First-principles data

| compound | space group | functional | electron effective mass [m_e] |
|---|---|---|---|
| SrZn2F6 | C2/m | PBEsol | 0.55 |